DFT results

Formula; System; Method; Remark; Isotropic ¹¹B hyperfine coupling constant [MHz]; Dipolar hyperfine coupling T of ¹¹B (A∥ = a_iso + 2T) [MHz]
c-boron nitride; B on the N site, charge +1, spin 1/2, about Cs symmetry, nucleus: B with 4 N at 1.55 to 1.57 Å, 4.0 Å from the atom with the most spin, mean of 2 alike; HSE06; "the ground state is unsure; in a test radical the isotropic part was over 25% off the all-electron value"; 6.66; 1.80